Computed values

Compound, Symmetry, Case, Functional, Remark, Result
CdPo, F-43m, -, HSE06, -, computed electronic band gap 0.21 eV
Hf₂SnS₆, No. 162, -, HSE06+D3, -, a 6.294 Å; unit-cell edge length c 6.086 Å; theoretical density 5.313 g/cm³; mean nearest-neighbour distance 2.544 Å; mean layer spacing 6.085 Å
Hf2Zr2Zn2In5, Pm, -, PBEsol, -, polycrystalline shear wave velocity 2.509 km s⁻¹; Debye temperature from elastic wave velocities 305.4 K
Ni5As2, Ibam, "(110) surface, 10.3 Å film", PBEsol, -, computed electronic band gap 0.00 eV
HfSc2MnRu2, I4/mmm, -, vdW-DF2, doubtful: it includes the strain energy of another functional's geometry, "E_mix (ref. Sc₃MnRu₂ and Hf₃MnRu₂, both P4/mmm) 3.617 meV atom⁻¹"
Al₃N₂As, No. 36, -, HSE06, -, formation enthalpy -1.06 eV atom⁻¹
AgCu₃, No. 129, -, SG4, -, "near-Fermi-level density of states (DOS, window half-width ≈ 0.2 eV) 0.298 states/eV per atom"
tetragonal WO₃, No. 130, "substitutional Ce impurity at the W site, 25% Ce-doped", PBEsol, -, a 5.414 Å; unit-cell edge length c 8.127 Å; average distance from the dopant site to its 5 nearest neighbors 2.193 Å; volume change per atom 9.868 %
Hf₆VAs₂, No. 157, -, PBEsol, -, "near-Fermi-level density of states (DOS, window half-width ≈ 0.4 eV) 0.738 states/eV per atom"
Ba₂GeSe₄, No. 11, "substitutional Sn impurity at the Ge site, 1 in every 4 substituted", HSE06, doubtful: it includes the strain energy of another functional's geometry, substitution energy E_sub 0.05 eV
NiSi, No. 59, "substitutional C impurity at the Si site, 1 in every 16 substituted", r²SCAN, -, unit-cell edge length c 4.739 Å; average distance from the dopant site to its 6 nearest neighbors 2.134 Å; volume change per atom -0.863 %
TaW₅, No. 12, "neutral Ta-on-W antisite defect (site 1 of 3), 36-site supercell", PBEsol, -, "near-Fermi-level density of states (DOS, window half-width ≈ 0.4 eV) 0.394 states/eV per atom"
kesterite Cu2ZnSnSe4, I-4, "Li substituting for Cu (site 1 of 2), 1 in 8", PBEsol, -, substitution energy E_sub -1.62 eV
LiBeAs, No. 186, "(11-20) surface plane, 5.8 Å thick layer", PBEsol, -, surface energy γ 0.95 J/m^2
Sb₄AsTe₇, No. 164, -, BEEF-vdW, -, "near-Fermi-level density of states (DOS, window half-width ≈ 0.4 eV) 0.372 states/eV per atom"
ordered Cd₀.₈Hg₀.₂Se₀.₂Te₀.₈, No. 44, "(010) surface plane, 11.4 Å thick layer", HSE06, -, valence band maximum below the vacuum level 5.71 eV